Computed values

| Crystal | Symmetry | Case | Method | Remark | Result |
|---|---|---|---|---|---|
| monoclinic Ge1 Ni2 Si3 Ti2 | Pm | uniaxial [100] strain of +2%, laterally clamped | MACE-MPA-0 (machine-learned potential) | - | energy relative to the unstrained cell 3.404 meV/atom; uniaxial stress, positive in tension 3.830 GPa |
| GeSiO4 | Cmmm | +2.4% uniaxial strain along [001] | rigid-ion Morse (force field) | - | energy relative to the unstrained cell 6.175 meV/atom; uniaxial stress, positive in tension 9.073 GPa |
| spinel tin(IV) nitride | - | +3.6% [110]/[001] shear strain | PBE | - | energy relative to the unstrained cell 6.872 meV/atom; shear stress 4.470 GPa |
| trigonal Co1 Pd1 | P3m1 | +2% (11-20) biaxial strain, out-of-plane dimension fixed | SevenNet-0 (machine-learned potential) | - | energy relative to the unstrained cell 11.45 meV/atom; mean in-plane stress, positive in tension 6.416 GPa |
| trigonal Al3 As2 Sb1 | P3m1 | -4.5% (0001) biaxial strain, out-of-plane dimension fixed | PBEsol+D3 | - | energy relative to the unstrained cell 55.88 meV/atom; mean in-plane stress, positive in tension -8.814 GPa |
| rhombohedral As4 In6 P1 Sb1 | R3 | uniaxial strain ε = +1% along [1-100] | MACE-MPA-0 (machine-learned potential) | - | energy relative to the unstrained cell 0.503 meV/atom; uniaxial stress, positive in tension 0.535 GPa |
| tetragonal Na4 S1 Se1 | P4/mmm | +2% (001) biaxial strain, out-of-plane dimension fixed | r²SCAN+D3(BJ) | - | energy relative to the unstrained cell 3.662 meV/atom; mean in-plane stress, positive in tension 1.349 GPa |
| trigonal Cu2 Ga1 In1 O4 | P-3m1 | +1.12% [1-100]/[0001] shear strain | SevenNet-l3i5 (machine-learned potential) | - | energy relative to the unstrained cell 0.134 meV/atom; shear stress 0.299 GPa |
| orthorhombic Ag1 Au2 Sn1 | Pmm2 | uniaxial strain ε = +3.6% along [010] | LDA | doubtful: the k-mesh, or the interpolation on it, may be too coarse | energy relative to the unstrained cell 3.793 meV/atom; uniaxial stress, positive in tension 1.405 GPa |
| rhombohedral scandium aluminate | R32 | uniaxial strain ε = +1.2% along [0001] | PBE | - | energy relative to the unstrained cell 1.127 meV/atom; uniaxial stress, positive in tension 3.101 GPa |
| In2BSb3 | P-3m1 | -2% biaxial strain in the (11-20) plane | r2SCAN | doubtful | energy relative to the unstrained cell 5.442 meV/atom |
| PdNi6AuIn4 | Pmm2 | +0.8% biaxial strain in the (001) plane | SevenNet-0 (machine-learned potential) | - | energy relative to the unstrained cell 0.851 meV/atom; mean in-plane stress, positive in tension 1.025 GPa |